Calculated properties

## surface reaction SiOC(CF3)(CHC(CF3)(O))(ads) → hfac(ads) + Si(ads) on Rh(100), hfac: hexafluoroacetylacetonate
r²SCAN+rVV10//rev-vdW-DF2 results
remark: the same calculation in rev-vdW-DF2 missed its lab check; the barrier may be too low, as DFT didn't follow the whole path
activation energy (E_a) relative to the adsorbed reactant state: 0.58 eV